Compound, Space group, Case, Method, S at carrier concentration 1e+18 cm⁻³ and T = 300 K [μV/K], S at carrier concentration 1e+19 cm⁻³ and T = 300 K [μV/K], S at carrier concentration 1e+20 cm⁻³ and T = 300 K [μV/K], S at carrier concentration 1e+21 cm⁻³ and T = 300 K [μV/K]
BiScV2O8, P-3m1, electrons, r2SCAN + SOC, -636, -437, -241, -64
LiY(BH4)4, P-42m, hole carriers, r2SCAN + SOC, 664, 466, 275, 113